Calculated properties

| Crystal | Case | Theory | Remark | Shortest Cu–Cu bond length [Å] | Longest Cu-Cu bond distance [Å] | Cu(surface)-N(adsorbate) bond distance [Å] |
|---|---|---|---|---|---|---|
| adsorbate-free Cu(100) | surface Cu atom (bonded to 8 Cu, and to N of the adsorbate; level with the adsorbate-free surface's top heavy atom; one of 4 alike) beside reacted NF3 (split into FN (on Cu) and 2 × F (on Cu)), 0.99 nm⁻² coverage | r2SCAN+rVV10 | other products may be lower | 2.48 | 2.60 | 1.97 |